| formula | method | shortest distance to an Rh atom at the transition state of the lowest-barrier hop [Å] | transition-state height above the clean surface's topmost atom, for the lowest-barrier hop [Å] | Bader partial charge at the lowest-barrier hop's transition state [e] | abs(ms) of the adatom from Hirshfeld partitioning, saddle point of the lowest-barrier hop [Bohr magnetons] |
|---|---|---|---|---|---|
| one adsorbed Zn atom on an Rh(110) substrate | DFT-PBEsol | 2.40 | 1.29 | 0.33 | 0.00 |